First-principles data

Calculations on the hafnium molybdenum silicide HfMoSi (space group Fmmm, orthorhombic) with r²SCAN yield an average DOS within approximately ±0.2 eV of the Fermi level of 0.666 states/eV per atom, a direction-averaged ω_p of 3.730 eV and a direction-averaged ρλ of 14.17 10⁻¹⁶ Ω m². With HSE06, we obtain for delafossite CuFeO₂ (space group R3̄m, rhombohedral) a lowest zone-centre optic mode frequency (negative when imaginary) of 127.6 cm-1. Calculations on Ta₂Nb₂Ru intermetallic (space group I4/mmm, tetragonal) with MACE-MPA-0 (machine-learned potential) yield an atomic volume of 17.3 Å³ per atom. Calculations on Ta2Ru2CN (space group Pm) with r²SCAN yield a theoretical density of 12.99 g/cm³, a ⟨d_NN⟩ of 2.047 angstrom, an a of 4.863 angstrom, a cell parameter along the b axis of 3.086 angstrom, a unit cell dimension c of 5.421 angstrom and a ∠(a, c) of the conventional cell of 112.0 degrees.